DFT results

When Na2Se5 in C2/m is calculated with hybrid DFT (HSE06), the minimum first-shell distance around Na is 3.028 Å and the d_max from Na to its first coordination shell is 3.595 Å.
When Na5HF4 in C2/m is calculated with hybrid DFT (HSE06), the minimum first-shell distance around Na is 2.314 Å and the d_max from Na to its first coordination shell is 2.358 Å.
We ran hybrid DFT (HSE06) on Na2AgTl3S6 in C2/m and found that its minimum first-shell distance around Na is 2.841 Å and its d_max from Na to its first coordination shell is 2.938 Å.